formula; symmetry; case; theory; remark; result
BaHg2As2; I4/mmm; -; PBEsol; without LO-TO splitting; highest optical phonon frequency at Γ 117 cm-1
YSc₄GaN₆; C2; -; revPBE; doubtful; electron effective mass m* 0.30 mₑ
ordered Ge₀.₇₅Si₀.₂₅; P3m1; +6.75% shear strain between [0001] and [11-20]; GFN1-xTB (tight binding); without LO-TO splitting; highest optical phonon frequency at Γ 331 cm-1
GeSi₅; I-4m2; -1.5% biaxial strain in the (001) plane; PBE; -; lowest ω_opt(Γ) (< 0 if imaginary) 109.6 cm-1
InAl4N5; R-3m; -1.5% biaxial strain in the (0001) plane; AM05; -; electron effective mass m* 0.54 mₑ
In₅GaP₆; P3m1; -1.5% uniaxial strain along [0001]; PET-OMat-S+D3(BJ) (machine-learned potential); -; volume 24.5 Å3/atom
Pb₄SSe₂Te; Pmm2; -; MACE-MPA-0 (machine-learned potential); -; lowest ω_opt(Γ) (< 0 if imaginary) -65.47 cm-1
zinc silicon nitride; P3m1; -; r²SCAN; -; hole eff. mass (directional harmonic avg.) 0.673 mₑ